DFT results

Bi2Sb2S3Te3 [R-3m]; r2SCAN+D3(BJ); formation enthalpy -0.3 eV/atom
Sr2CdSb2 [Cmc21], uniaxial strain ∥ [001]: -0.5%; AM05; energy relative to the unstrained structure 0.087 meV per atom; uniaxial stress σ (positive in tension) -0.112 GPa
Ga4AlSb2As3 [R3m]; DFT (PBEsol) (remark: without LO-TO splitting); maximum zone-center phonon frequency (no LO-TO splitting) 357 cm-1
YRhAl5 [P4/mmm]; r2SCAN+rVV10; N(E) within ~0.2 eV of EF 0.250 states/eV per atom